DFT results

Crystal & Space group & System & Functional & Remark & Strain along the (110) plane normal [%] \\
\hline
Ba2Pd4PAs3 & P4mm & +2% biaxial strain in the (110) plane & PBE & - & -2.423 \\
tetragonal ordered LiFeP$_{0.5}$As$_{0.5}$ & #99 & (110) in-plane biaxial strain of +1% & PBEsol & - & -0.363 \\
tetragonal MnFeNi$_6$ & #123 & (110) in-plane biaxial strain of -0.75% & PBEsol & - & 0.500 \\
I-AuBr & - & (110) in-plane biaxial strain of +2% & PBE+D3(BJ) & - & -3.329 \\
tetragonal LaNiBN & #129 & (110) in-plane biaxial strain of +0.8% & PBEsol & - & -0.594 \\
AgIn & P4/mmm & +1% biaxial strain in the (110) plane & r2SCAN & - & -1.003 \\
tetragonal EuPd$_2$Ge$_2$ & #129 & (110) in-plane biaxial strain of +1.5% & PBE & - & -1.895 \\
tetragonal Sr$_2$RuO$_2$S$_2$ & #139 & (110) in-plane biaxial strain of +1.5% & PBEsol & - & -0.492 \\
tetragonal TiNiSi$_2$ & #123 & (110) in-plane biaxial strain of +1.5% & PBEsol & - & -1.053 \\
tetragonal TaVTe$_8$ & #89 & (110) in-plane biaxial strain of +2.4% & PBE & - & -0.930 \\
tetragonal Na$_2$MnCoAs$_2$ & #115 & (110) in-plane biaxial strain of -0.8% & PBEsol & doubtful & 0.309 \\
Ti2Ru4RhAl3 & P4mm & -0.75% biaxial strain in the (110) plane & PBEsol & - & 0.552 \\
tetragonal Ag$_2$NiSn & #129 & (110) in-plane biaxial strain of +3% & PBEsol & - & -3.220 \\
tetragonal ordered YSc$_{0.5}$In$_{0.5}$N$_2$ & #139 & (110) in-plane biaxial strain of +1% & PBE & - & -0.519 \\
tetragonal CrNbO$_4$ & #119 & (110) in-plane biaxial strain of +1% & r2SCAN & - & -1.029 \\
tetragonal LaCo$_2$GeSi & #107 & (110) in-plane biaxial strain of -2.25% & PBE & - & 2.080 \\
rutile-type IrO$_2$ & - & (110) in-plane biaxial strain of +1% & r2SCAN & - & -0.526 \\
RuNiAl3 & I4mm & +1% biaxial strain in the (110) plane & PBE & - & -0.634 \\
tetragonal ordered W$_{0.75}$Mo$_{0.25}$Ge$_{0.25}$Si$_{1.75}$ & #107 & (110) in-plane biaxial strain of +3% & PBE & - & -1.466 \\
tetragonal Sr$_2$FeNbO$_6$ & #123 & (110) in-plane biaxial strain of +4.5% & r2SCAN & - & -2.949 \\
NaCuSe & P4/nmm & +1.6% biaxial strain in the (110) plane & PBE & - & -1.544 \\
tetragonal Cd$_6$ZnS$_7$ & #119 & (110) in-plane biaxial strain of -1% & LDA & - & 1.464 \\
tetragonal MnFe$_3$ & #123 & (110) in-plane biaxial strain of -1% & PBE & - & 1.307 \\
Ni2GaAl & P4/mmm & +2% biaxial strain in the (110) plane & PBE & - & -2.669 \\